Compound	Symmetry	System	Functional	Energy relative to the unstrained cell [meV/atom]	Shear stress [GPa]
Fe2NiB	Pnma	+3% shear strain between [001] and [100]	PET-OMat-S (machine-learned potential)	2.625	2.890